At the harmonic transition-state theory on RPBE//rev-vdW-DF2 level, the reaction MoH2(EtCp)2* → MoH2(cyclo[C(CH2CH2)CHCHCHCH])(EtCp)* + H* on Mo(110) precovered with 9.1 NH per nm² (1.75 nm² surface supercell) (remark: the layer has a lower arrangement that the search missed; the program warned about an electronic state; the layer rearranges into a higher form than its reference, and a lower one may exist; may be too fast, as any rise to the separated fragments isn't counted) shows a log10 of the reaction probability per collision from the gas (300 °C, if the layer doesn't block it) of -26.8.
According to harmonic transition-state theory on r²SCAN+rVV10//rev-vdW-DF2, the WCl5* → WCl4* + Cl* step on Si-terminated t-WSi2(112) at a CH3 precoverage of 4.8 nm⁻² (1.24 nm² surface supercell) (remark: the same calculation in rev-vdW-DF2 missed its lab check on clean surfaces' barriers; the surface itself rearranges; the layer rearranges into a higher form than its reference, and a lower one may exist; getting through the layer probably has a higher barrier; may be too fast, as any rise to the separated fragments isn't counted) has a log10 of the reaction probability per collision from the gas (300 °C, if the layer doesn't block it) of -8.0.
At the harmonic transition-state theory on rev-vdW-DF2 level, the decomposition of *AlH(CH3)2 to *AlH(CH3) and *CH3 over Al-terminated θ-CuAl2(001) already covered by 9.6 Cl adatoms per nm² (1.46 nm² surface supercell) (remark: this method missed its lab check on clean surfaces' barriers; the layer has a lower arrangement that the search missed; the barrier may be too high, as the path starts above the reactants' lowest state; the surface itself rearranges; the layer rearranges into a higher form than its reference, and a lower one may exist; may include a further rebuilding of the surface; any barrier to entering the layer is left out) shows a log10 of the reaction probability per collision from the gas (300 °C, if the layer doesn't block it) of -5.8.
At the harmonic transition-state theory on r²SCAN+rVV10//rev-vdW-DF2 level, MoOCl4(a) → MoCl4(a) + O(a) on Si-terminated t-MoSi2(112) predosed to a coverage of 7.3 H atoms/nm² (1.24 nm² surface supercell) (remark: the same calculation in rev-vdW-DF2 missed its lab check on clean surfaces' barriers; the barrier may be too high, as the path starts above the reactants' lowest state; the surface itself rearranges; the layer rearranges into a higher form than its reference, and a lower one may exist; any barrier to entering the layer is left out; may be too fast, as any rise to the separated fragments isn't counted) shows a log10 of the reaction probability per collision from the gas (300 °C, if the layer doesn't block it) of 0.0.